DFT results

* ring opening of adsorbed cyclo[CCCCHCHCH] to adsorbed CCHCHCHCC on Al-terminated RuAl(100): harmonic transition-state theory on r2SCAN+rVV10//rev-vdW-DF2 (remark: the same calculation in rev-vdW-DF2 missed its lab check on barriers; only an estimate, as no saddle converged) log10(k1/s⁻¹), forward step, T = 200 °C -9.2, log10(k1/s⁻¹), forward step, T = 300 °C -5.3, log10(k1/s⁻¹), forward step, T = 400 °C -2.6, common logarithm of the rate constant of the back reaction in s⁻¹ at 300 °C 6.4
* loss of one H atom from adsorbed CH3NCH2 to the Co/Si-terminated CoSi(100) surface, leaving CH3NCH* and H*: harmonic transition-state theory on optB88-vdW//rev-vdW-DF2 (remark: the same calculation in rev-vdW-DF2 missed its lab check on barriers) log10(k1/s⁻¹), forward step, T = 200 °C 8.1, log10(k1/s⁻¹), forward step, T = 300 °C 9.1, log10(k1/s⁻¹), forward step, T = 400 °C 9.8, log10 of the backward rate constant in site⁻¹ s⁻¹ at 300 °C and unit coverages 10.1, log10 of the probability of reaction per surface impingement from the gas at 300 °C 0.0
* the reaction CH2CHCH* → CHCHCH* + H* on Si-terminated CoSi2(111): harmonic transition-state theory on r2SCAN+rVV10//rev-vdW-DF2 (remark: the same calculation in rev-vdW-DF2 missed its lab check on barriers) log10(k1/s⁻¹), forward step, T = 200 °C 9.0, log10(k1/s⁻¹), forward step, T = 300 °C 9.8, log10(k1/s⁻¹), forward step, T = 400 °C 10.3, log10 of the backward rate constant in site⁻¹ s⁻¹ at 300 °C and unit coverages 8.8
* the reaction Al(N(CH3)2)3I* → Al(N(CH3)2)3* + I* on Al-terminated Al3Ti(110): harmonic transition-state theory on r2SCAN+rVV10//rev-vdW-DF2 (remark: the same calculation in rev-vdW-DF2 missed its lab check on barriers) log10(k1/s⁻¹), forward step, T = 200 °C 6.7, log10(k1/s⁻¹), forward step, T = 300 °C 8.0, log10(k1/s⁻¹), forward step, T = 400 °C 8.8, log10 of the backward rate constant in site⁻¹ s⁻¹ at 300 °C and unit coverages 1.9
* reaction Ru(dmpd)2* + H* → Ru(dmpd)* + Hdmpd* on Ru(0001) precovered with 10.1 H per nm², 1.59 nm² cell, Hdmpd: 2,4-dimethyl-1,3-pentadiene, dmpd: 2,4-dimethylpentadienyl: harmonic transition-state theory on r2SCAN+rVV10//rev-vdW-DF2 (remark: the same calculation in rev-vdW-DF2 missed its lab check on clean surfaces' barriers; the search may have missed a lower arrangement of the layer; the path may rise further; the barrier may be too low, as DFT didn't follow the whole path; a lower path may have been missed; only an estimate, as no saddle converged; may be too fast, as any rise to the separated fragments isn't counted) log10 of the forward reaction rate per site in s⁻¹ at unit coverages and 200 °C -1.4, log10 of the forward reaction rate per site in s⁻¹ at unit coverages and 300 °C 1.3, log10 of the forward reaction rate per site in s⁻¹ at unit coverages and 400 °C 3.2
* the reaction CH3O* → CH3* + O* on Si-terminated PtSi(011) (axes b < a < c): harmonic transition-state theory on rev-vdW-DF2 (remark: this method missed its lab check on barriers) log10(k1/s⁻¹), forward step, T = 200 °C -10.0, log10(k1/s⁻¹), forward step, T = 300 °C -6.0, log10(k1/s⁻¹), forward step, T = 400 °C -3.3
* splitting of adsorbed C2H2 into adsorbed CHC and one hydrogen adatom on the Al-terminated (001) face of theta-phase CuAl2 precovered with oxygen at an areal density of 13.7 atoms/nm², A = 1.46 nm²: harmonic transition-state theory on optB88-vdW//rev-vdW-DF2 (remark: the same calculation in rev-vdW-DF2 missed its lab check on clean surfaces' barriers; the surface itself rearranges; the layer rearranges into a lower form than its reference; an adsorbed state may be short-lived; the layer has a lower arrangement that the search missed; counts from the reactant's rearranged layer; may include a further rebuilding of the surface) log10(k1/s⁻¹), forward step, T = 200 °C -7.0, log10(k1/s⁻¹), forward step, T = 300 °C -3.4, log10(k1/s⁻¹), forward step, T = 400 °C -0.8
* NH* → H* + N* on Rh(111): harmonic transition-state theory on RPBE//rev-vdW-DF2 log10(k1/s⁻¹), forward step, T = 200 °C 2.0, log10(k1/s⁻¹), forward step, T = 300 °C 4.0, log10(k1/s⁻¹), forward step, T = 400 °C 5.4, log10 of the backward rate constant in site⁻¹ s⁻¹ at 300 °C and unit coverages 4.1
* reaction of adsorbed Ta(CH3O)2(NH) with adsorbed H to form adsorbed Ta(CH3O)(NH) and CH3OH on the N-terminated (10-11) surface of ε-TaN: harmonic transition-state theory on rev-vdW-DF2 (remark: this method missed its lab check on barriers; the saddle is only one stage's, and another may be higher; DFT didn't follow the whole path) log10 of the forward reaction rate per site in s⁻¹ at unit coverages and 200 °C -17.9, log10 of the forward reaction rate per site in s⁻¹ at unit coverages and 300 °C -12.3, log10 of the forward reaction rate per site in s⁻¹ at unit coverages and 400 °C -8.4, log10 of the backward rate constant in site⁻¹ s⁻¹ at 300 °C and unit coverages 4.4
* reaction Mo(N(CH3)2)3(NH)* → Mo(HN(CH3)2)(N(CH3)2)2N* on Mo/N-terminated β-Mo2N(001): harmonic transition-state theory on RPBE//rev-vdW-DF2 log10(k1/s⁻¹), forward step, T = 200 °C -0.3, log10(k1/s⁻¹), forward step, T = 300 °C 2.0, log10(k1/s⁻¹), forward step, T = 400 °C 3.6, common logarithm of the rate constant of the back reaction in s⁻¹ at 300 °C 1.9
* reaction I2* → 2 I* on Al-terminated γ-TiAl(110): harmonic transition-state theory on RPBE//rev-vdW-DF2 (remark: the saddle is mainly another motion than the bond's breaking) log10(k1/s⁻¹), forward step, T = 200 °C 10.5, log10(k1/s⁻¹), forward step, T = 300 °C 10.8, log10(k1/s⁻¹), forward step, T = 400 °C 11.0, log10 of the backward rate constant in site⁻¹ s⁻¹ at 300 °C and unit coverages -2.2, log10 of the probability of reaction per surface impingement from the gas at 300 °C 0.0
* SiH3I* → SiH2I* + H* step on the Ni-terminated δ-Ni2Si(100) slab (axes b < a < c): harmonic transition-state theory on r2SCAN+rVV10//rev-vdW-DF2 (remark: the same calculation in rev-vdW-DF2 missed its lab check on barriers; it probably has a faster way to split) log10(k1/s⁻¹), forward step, T = 200 °C 13.0, log10(k1/s⁻¹), forward step, T = 300 °C 13.1, log10(k1/s⁻¹), forward step, T = 400 °C 13.1, log10 of the probability of reaction per surface impingement from the gas at 300 °C 0.0
* elementary step CHCHCHCHCH* + * → CHCHCHCCH* + H* on NbSi2(10-12) with Si termination: harmonic transition-state theory on rev-vdW-DF2 (remark: this method missed its lab check on barriers) log10(k1/s⁻¹), forward step, T = 200 °C 6.4, log10(k1/s⁻¹), forward step, T = 300 °C 7.6, log10(k1/s⁻¹), forward step, T = 400 °C 8.4, log10 of the backward rate constant in site⁻¹ s⁻¹ at 300 °C and unit coverages 3.2
* dissociation of MoO2Cl2* into MoOCl2* and O* on Si-terminated hexagonal MoSi2(10-11): harmonic transition-state theory on RPBE//rev-vdW-DF2 (remark: the barrier may be too low, as DFT didn't follow the whole path) log10(k1/s⁻¹), forward step, T = 200 °C 1.9, log10(k1/s⁻¹), forward step, T = 300 °C 3.8, log10(k1/s⁻¹), forward step, T = 400 °C 5.2, log10 of the backward rate constant in site⁻¹ s⁻¹ at 300 °C and unit coverages -0.4, log10 of the probability of reaction per surface impingement from the gas at 300 °C -1.2
* reaction TiCpCl3* → Ti(cyclo[CCHCHCHCH])Cl3* + H* on Si-terminated C54-TiSi2(111) precovered with 8.8 Cl per nm², A = 1.36 nm²: harmonic transition-state theory on optB88-vdW//rev-vdW-DF2 (remark: the same calculation in rev-vdW-DF2 missed its lab check on clean surfaces' barriers; the surface itself rearranges; the layer rearranges into a lower form than its reference; the barrier may be too high, as the path starts above the reactants' lowest state; counts from the reactant's rearranged layer; the top may be too high, as its layer is in a higher form than the reactant's; the search may have missed a lower arrangement of the layer; may include a further rebuilding of the surface; may be too fast, as any rise to the separated fragments isn't counted) log10(k1/s⁻¹), forward step, T = 200 °C -13.7, log10(k1/s⁻¹), forward step, T = 300 °C -9.1, log10(k1/s⁻¹), forward step, T = 400 °C -5.9
* elementary step MoOCl3* + Si* → MoOCl2* + SiCl* on Mo(110): harmonic transition-state theory on rev-vdW-DF2 (remark: this method missed its lab check on barriers) log10 of the forward reaction rate per site in s⁻¹ at unit coverages and 200 °C -0.5, log10 of the forward reaction rate per site in s⁻¹ at unit coverages and 300 °C 1.9, log10 of the forward reaction rate per site in s⁻¹ at unit coverages and 400 °C 3.5, log10 of the backward rate constant in site⁻¹ s⁻¹ at 300 °C and unit coverages 5.6